Calculated properties

formula & case & functional & remark & result \\
\hline
subsurface F interstitial in Ru(10-10) & 1.4 F atoms/nm², most stable site 2.15 to 4.3 Å deep & r2SCAN+rVV10 on rescaled rev-vdW-DF2 geometries & the same calculation in rev-vdW-DF2 missed its lab check on pure metals & E$_{abs}$ of F (gas ref. HF − 0.5 H$_2$, exothermic negative) 5.82 eV; relative energy vs. surface F 6.63 eV \\
subsurface interstitial N under the Si/Ti-terminated C54-TiSi2(131) surface & axes a < b < c, 1.4 N atoms/nm², most stable site up to 2.15 Å deep & rev-vdW-DF2 & this method missed its lab check on pure metals & formation energy of absorbed N from gas-phase NH$_3$ with 3/2 H$_2$(g) as by-product (negative means exothermic) 0.56 eV; relative energy vs. surface N 1.34 eV \\